First-principles data

GeSi7 in P3m1, Sb substituting for Ge, 1 in 4
functional: SevenNet-0 (machine-learned potential)
substitution energy: 0.49 eV

rhombohedral C4Ti3W in R-3m, rhombohedral, Zr_Ti center (site 2 of 2), substitution level 1/12
functional: rVV10
remark: doubtful: it includes the strain energy of another functional's geometry
substitution energy: 0.49 eV

monoclinic GaIn4Sb5 in Cm, monoclinic, Pb_In center (site 3 of 4), substitution level 1/12
functional: r2SCAN meta-GGA
remark: doubtful: it includes the strain energy of another functional's geometry
substitution energy: 1.10 eV

hexagonal silica (SiO2) in P6322, hexagonal, S_O center (site 2 of 2), substitution level 1/24
functional: r2SCAN meta-GGA
substitution energy: 4.38 eV

Cu2Sb in P4/nmm, Ga substituting for Sb, 1 in 8
functional: r2SCAN meta-GGA
substitution energy: 0.11 eV

half-Heusler RuSbTa, Ir_Ru center, substitution level 1/8
functional: DFT (PBE)
remark: doubtful: it includes the strain energy of another functional's geometry
substitution energy: 0.31 eV

trigonal NbSe3TeW in P3m1, trigonal, Bi_W center, substitution level 1/4
functional: rVV10
substitution energy: 2.81 eV

hexagonal NbS4V in P-6m2, hexagonal, Ti_V center, substitution level 1/4
functional: vdW-DF-C09
remark: doubtful: it includes the strain energy of another functional's geometry
substitution energy: -0.83 eV

tetragonal InN4Sc2Y in I4/mmm, tetragonal, O_N center (next to 1 In, 4 Sc and 1 Y), substitution level 1/16
functional: DFT (PBEsol)
substitution energy: -2.73 eV

cubic trimolybdenum silicide (Mo3Si) in Fm-3m, cubic, Ga_Si center, substitution level 1/8
functional: PET-MAD-S 1.6 (machine-learned potential)
substitution energy: 0.36 eV

monoclinic Ge3N8Zr3 in C2, monoclinic, Ga_Ge center (site 2 of 2), substitution level 1/6
functional: vdW-DF2
remark: doubtful: it includes the strain energy of another functional's geometry
substitution energy: -0.19 eV

cubic AgCl6CsRbSb in F-43m, cubic, As_Sb center, substitution level 1/4
functional: r2SCAN meta-GGA
substitution energy: 0.94 eV